DFT results

IrPtNi3Al5 (space group P4mm), -1.2% biaxial strain in the (001) plane by r²SCAN => cell volume per atom 12.6 A^3/atom
Ir₅CoAl₄ (space group #123) by PET-OMat-S (machine-learned potential) => elastic constant C44 135.2 GPa, Poisson's ratio νH in the Hill approximation 0.292, polycrystalline P-wave velocity 5.231 km s⁻¹, polycrystalline transverse sound velocity 2.833 km s⁻¹, ΘD (elastic) 394.4 K
ZrTi₇N₄ (space group #38), +0.8% [100] uniaxial strain by PBEsol => mean density of states in a window of roughly ±0.4 eV centred on EF 0.523 states/eV per atom, strain energy 0.926 meV atom⁻¹, uniaxial normal stress (compression negative) 3.022 GPa
FeCo₂PtN (space group #123) by SevenNet-0 (machine-learned potential) => shear modulus (VRH average) 72.14 GPa, Young's modulus (Voigt–Reuss–Hill average) 192.0 GPa, elastic constant C11 365.8 GPa, elastic constant C12 117.6 GPa, elastic constant C13 127.4 GPa, elastic constant C33 251.3 GPa
LaMnSbO₆ (space group #149), pressure: 6 GPa by PBEsol+U => net magnetic moment μ 0.33 μ_B/atom
LiNbPt₂ (space group #123), +2% biaxial strain parallel to (001) by PBEsol => cell volume per atom 14.4 A^3/atom
Co₃PdNi₄ (space group #12), -1% biaxial strain parallel to (100) by PBEsol => maximum first-shell bond length around palladium 2.555 Å, out-of-plane strain normal to (100) 1.109 %
MgCd₂Zn₃S₆ (space group #156), biaxially strained by +2% in the (112̄0) plane, cell otherwise fixed by PET-OMAD-S+D3(BJ) (machine-learned potential) => strain energy 8.189 meV atom⁻¹, half-trace of the in-plane stress tensor (compression negative) 3.015 GPa